Simulation summary

1. CoVSi (100) (Pnma, No. 62), 5.9 Å thick: MS2 (remark: doubtful) electronic DOS in a window of about ±0.2 eV centered on the Fermi energy 0.508 states/eV per atom